Cu1 Pt7 (Fm-3m, #225); TASK (remark: not checked against measurements); ρλ at constant λ: 5.04 ×10⁻¹⁶ Ω m²
Ta2Si (I4/mcm), r2SCAN structure; r2SCAN + SOC; ρ₀λ product along a (constant mean free path approximation): 26.1 ×10⁻¹⁶ Ω m²; ρ₀λ product along c (constant mean free path approximation): 19.4 ×10⁻¹⁶ Ω m²; resistivity × mean free path (constant MFP, based on direction-averaged conductivity): 23.4 ×10⁻¹⁶ Ω m²
As2 Hf1 (Pnma, #62), at the r2SCAN equilibrium geometry, lattice constants ordered b < a < c; HSE; ρ₀λ product along a (constant mean free path approximation): 82.8 ×10⁻¹⁶ Ω m²; (ρ₀λ)_b, constant mean free path: 117 ×10⁻¹⁶ Ω m²; ρ₀λ product along c (constant mean free path approximation): 185 ×10⁻¹⁶ Ω m²; resistivity × mean free path (constant MFP, based on direction-averaged conductivity): 115 ×10⁻¹⁶ Ω m²
LaZn2Al2 (I4/mmm), r2SCAN structure; LAK; ρ₀λ product along a (constant mean free path approximation): 15.5 ×10⁻¹⁶ Ω m²; ρ₀λ product along c (constant mean free path approximation): 22.2 ×10⁻¹⁶ Ω m²; resistivity × mean free path (constant MFP, based on direction-averaged conductivity): 17.3 ×10⁻¹⁶ Ω m²
C40 VSi₂ (P6₂22, #180); r2SCAN + SOC (remark: not checked against measurements); ρ₀λ product along a (constant mean free path approximation): 18.1 ×10⁻¹⁶ Ω m²; ρ₀λ product along c (constant mean free path approximation): 16.5 ×10⁻¹⁶ Ω m²; product of bulk resistivity and electron mean free path, averaged over current directions, with constant mean free path: 17.5 ×10⁻¹⁶ Ω m²
ScRe2O6 (P21/c), r2SCAN structure, axes b < c < a; GGA-PBEsol; resistivity × mean free path (constant MFP, based on direction-averaged conductivity): 27.1 ×10⁻¹⁶ Ω m²
ZrNi2 (Fd-3m), r2SCAN structure; GGA-PBEsol (remark: the lattice has imaginary phonons at 295 K in one or more functionals); ρλ at constant λ: 9.74 ×10⁻¹⁶ Ω m²
hcp Ca, r2SCAN-relaxed structure; LAK; ρ₀λ product along a (constant mean free path approximation): 16.6 ×10⁻¹⁶ Ω m²; ρ₀λ product along c (constant mean free path approximation): 14.1 ×10⁻¹⁶ Ω m²; resistivity × mean free path (constant MFP, based on direction-averaged conductivity): 15.7 ×10⁻¹⁶ Ω m²
Ru9Zn7Sb8 (Fm-3m), r2SCAN structure; r2SCAN + SOC; ρλ at constant λ: 39.6 ×10⁻¹⁶ Ω m²
Ge6 Mg1 Ni6 (P6/mmm, #191), r2SCAN-relaxed structure; r2SCAN + SOC; ρ₀λ product along a (constant mean free path approximation): 20.2 ×10⁻¹⁶ Ω m²; ρ₀λ product along c (constant mean free path approximation): 7.85 ×10⁻¹⁶ Ω m²; resistivity × mean free path (constant MFP, based on direction-averaged conductivity): 13.2 ×10⁻¹⁶ Ω m²
NiAs-type NiBi (P63/mmc); HSE (remark: not checked against measurements); ρ₀λ product along a (constant mean free path approximation): 8.99 ×10⁻¹⁶ Ω m²; ρ₀λ product along c (constant mean free path approximation): 10.8 ×10⁻¹⁶ Ω m²; product of bulk resistivity and electron mean free path, averaged over current directions, with constant mean free path: 9.52 ×10⁻¹⁶ Ω m²
B33 HfPt (Cmcm), r2SCAN structure, axes a < c < b; r2SCAN + SOC (remark: the lattice has imaginary phonons at 295 K in one or more functionals); ρ₀λ product along a (constant mean free path approximation): 12.8 ×10⁻¹⁶ Ω m²; (ρ₀λ)_b, constant mean free path: 23.6 ×10⁻¹⁶ Ω m²; ρ₀λ product along c (constant mean free path approximation): 21.0 ×10⁻¹⁶ Ω m²; resistivity × mean free path (constant MFP, based on direction-averaged conductivity): 17.8 ×10⁻¹⁶ Ω m²
Cd2 Sr1 (Imma, #74), structure optimized with r2SCAN, axes chosen so that c > b > a; LAK; ρ₀λ product along a (constant mean free path approximation): 19.4 ×10⁻¹⁶ Ω m²; (ρ₀λ)_b, constant mean free path: 21.0 ×10⁻¹⁶ Ω m²; ρ₀λ product along c (constant mean free path approximation): 20.6 ×10⁻¹⁶ Ω m²; resistivity × mean free path (constant MFP, based on direction-averaged conductivity): 20.3 ×10⁻¹⁶ Ω m²
Ni2 Si2 Zr1 (I4/mmm, #139), r2SCAN-relaxed structure; LAK; ρ₀λ product along a (constant mean free path approximation): 11.8 ×10⁻¹⁶ Ω m²; ρ₀λ product along c (constant mean free path approximation): 7.23 ×10⁻¹⁶ Ω m²; resistivity × mean free path (constant MFP, based on direction-averaged conductivity): 9.75 ×10⁻¹⁶ Ω m²
hexagonal close-packed Ru, r2SCAN-relaxed structure; r2SCAN + SOC; ρ₀λ product along a (constant mean free path approximation): 5.19 ×10⁻¹⁶ Ω m²; ρ₀λ product along c (constant mean free path approximation): 3.85 ×10⁻¹⁶ Ω m²; resistivity × mean free path (constant MFP, based on direction-averaged conductivity): 4.65 ×10⁻¹⁶ Ω m²
Ni1 Sc1 Sn1 (Pnma, #62), at the r2SCAN equilibrium geometry, lattice constants ordered b < a < c; r2SCAN + SOC; ρ₀λ product along a (constant mean free path approximation): 17.9 ×10⁻¹⁶ Ω m²; (ρ₀λ)_b, constant mean free path: 13.3 ×10⁻¹⁶ Ω m²; ρ₀λ product along c (constant mean free path approximation): 27.6 ×10⁻¹⁶ Ω m²; resistivity × mean free path (constant MFP, based on direction-averaged conductivity): 18.0 ×10⁻¹⁶ Ω m²
LaIrSi-type BaPtAs, r2SCAN-relaxed structure; HSE (remark: without dispersion, so weakly bound layers or chains may lie too far apart); ρλ at constant λ: 78.8 ×10⁻¹⁶ Ω m²
Be12 Mo1 (I4/mmm, #139), r2SCAN-relaxed structure; GGA-PBEsol; ρ₀λ product along a (constant mean free path approximation): 25.7 ×10⁻¹⁶ Ω m²; ρ₀λ product along c (constant mean free path approximation): 14.9 ×10⁻¹⁶ Ω m²; resistivity × mean free path (constant MFP, based on direction-averaged conductivity): 20.7 ×10⁻¹⁶ Ω m²
LiSn (P2/m), r2SCAN structure, axes b < a < c; HSE; resistivity × mean free path (constant MFP, based on direction-averaged conductivity): 13.5 ×10⁻¹⁶ Ω m²
Ga1 Pt1 Zr1 (P-62m, #189), r2SCAN-relaxed structure; GGA-PBEsol; ρ₀λ product along a (constant mean free path approximation): 350 ×10⁻¹⁶ Ω m²; ρ₀λ product along c (constant mean free path approximation): 9.72 ×10⁻¹⁶ Ω m²; resistivity × mean free path (constant MFP, based on direction-averaged conductivity): 27.6 ×10⁻¹⁶ Ω m²
In2 Pd1 Sr1 (Cmcm, #63), structure optimized with r2SCAN, axes chosen so that b > c > a; GGA-PBEsol; ρ₀λ product along a (constant mean free path approximation): 19.3 ×10⁻¹⁶ Ω m²; (ρ₀λ)_b, constant mean free path: 19.5 ×10⁻¹⁶ Ω m²; ρ₀λ product along c (constant mean free path approximation): 14.5 ×10⁻¹⁶ Ω m²; resistivity × mean free path (constant MFP, based on direction-averaged conductivity): 17.4 ×10⁻¹⁶ Ω m²
Ni3Pb2S2 (R-3m), r2SCAN structure; HSE; ρ₀λ product along a (constant mean free path approximation): 21.3 ×10⁻¹⁶ Ω m²; ρ₀λ product along c (constant mean free path approximation): 37.5 ×10⁻¹⁶ Ω m²; resistivity × mean free path (constant MFP, based on direction-averaged conductivity): 24.9 ×10⁻¹⁶ Ω m²
LaPd2Ge2 (I4/mmm), r2SCAN structure; r2SCAN + SOC; ρ₀λ product along a (constant mean free path approximation): 15.5 ×10⁻¹⁶ Ω m²; ρ₀λ product along c (constant mean free path approximation): 8.90 ×10⁻¹⁶ Ω m²; resistivity × mean free path (constant MFP, based on direction-averaged conductivity): 12.4 ×10⁻¹⁶ Ω m²
Zr2Au2In (P4/mbm), r2SCAN structure; HSE; ρ₀λ product along a (constant mean free path approximation): 28.5 ×10⁻¹⁶ Ω m²; ρ₀λ product along c (constant mean free path approximation): 11.8 ×10⁻¹⁶ Ω m²; resistivity × mean free path (constant MFP, based on direction-averaged conductivity): 19.4 ×10⁻¹⁶ Ω m²
Ge1 Pt1 Sc1 (Pnma, #62), at the r2SCAN equilibrium geometry, lattice constants ordered b < a < c; LAK; ρ₀λ product along a (constant mean free path approximation): 21.4 ×10⁻¹⁶ Ω m²; (ρ₀λ)_b, constant mean free path: 11.3 ×10⁻¹⁶ Ω m²; ρ₀λ product along c (constant mean free path approximation): 30.0 ×10⁻¹⁶ Ω m²; resistivity × mean free path (constant MFP, based on direction-averaged conductivity): 17.8 ×10⁻¹⁶ Ω m²
marcasite-type CoAs₂, relaxed using the r2SCAN functional, c the shortest axis and b the longest; LAK; ρ₀λ product along a (constant mean free path approximation): 49.6 ×10⁻¹⁶ Ω m²; (ρ₀λ)_b, constant mean free path: 55.8 ×10⁻¹⁶ Ω m²; ρ₀λ product along c (constant mean free path approximation): 11.2 ×10⁻¹⁶ Ω m²; resistivity × mean free path (constant MFP, based on direction-averaged conductivity): 23.6 ×10⁻¹⁶ Ω m²
In (I4/mmm, #139); GGA-PBEsol (remark: not checked against measurements); ρ₀λ product along a (constant mean free path approximation): 7.45 ×10⁻¹⁶ Ω m²; ρ₀λ product along c (constant mean free path approximation): 7.04 ×10⁻¹⁶ Ω m²; product of bulk resistivity and electron mean free path, averaged over current directions, with constant mean free path: 7.31 ×10⁻¹⁶ Ω m²
B2 PdAl; HSE (remark: not checked against measurements); ρλ at constant λ: 8.09 ×10⁻¹⁶ Ω m²
CaCu5-type SrCu₅ (P6/mmm, #191); RPBE (remark: not checked against measurements); ρ₀λ product along a (constant mean free path approximation): 15.3 ×10⁻¹⁶ Ω m²; ρ₀λ product along c (constant mean free path approximation): 7.50 ×10⁻¹⁶ Ω m²; product of bulk resistivity and electron mean free path, averaged over current directions, with constant mean free path: 11.4 ×10⁻¹⁶ Ω m²
Pt2 Si2 Y1 (P4/nmm, #129), r2SCAN-relaxed structure; GGA-PBEsol; ρ₀λ product along a (constant mean free path approximation): 10.2 ×10⁻¹⁶ Ω m²; ρ₀λ product along c (constant mean free path approximation): 18.8 ×10⁻¹⁶ Ω m²; resistivity × mean free path (constant MFP, based on direction-averaged conductivity): 12.0 ×10⁻¹⁶ Ω m²
CaCu2Si2 (I4/mmm); TASK (remark: not checked against measurements); ρ₀λ product along a (constant mean free path approximation): 14.0 ×10⁻¹⁶ Ω m²; ρ₀λ product along c (constant mean free path approximation): 10.1 ×10⁻¹⁶ Ω m²; product of bulk resistivity and electron mean free path, averaged over current directions, with constant mean free path: 12.4 ×10⁻¹⁶ Ω m²
Rh1 Si1 (P2₁/c, #14), structure optimized with r2SCAN, axes chosen so that c > b > a; GGA-PBEsol; resistivity × mean free path (constant MFP, based on direction-averaged conductivity): 92.6 ×10⁻¹⁶ Ω m²